With PBE+D3(BJ), we obtain for a Nb-for-W substitution (Nb_W) in 2H-WSe2 (1-in-8 replacement) an a of 3.299 Å, a c-axis lattice parameter of 12.64 Å, an avg. dopant–NN distance (6 neighbors) of 2.562 Å and a per-atom volume change ΔV/V0 of 0.223 %.